{"compound": "aluminum on the zirconium site near the interface of a-ZrO2 on a-Al2O3", "system": "site in the amorphous ZrO2 film, 4.7 Å off interface 1, CN = 6 (O)", "method": "TASK", "remark": "one site in one model; shallow levels aren't counted", "stable defect charge at EF − EV = 0, with EV that of a-ZrO2 [e]": 1, "stable charge state with the Fermi level at the conduction band minimum of a-ZrO2 [e]": -1}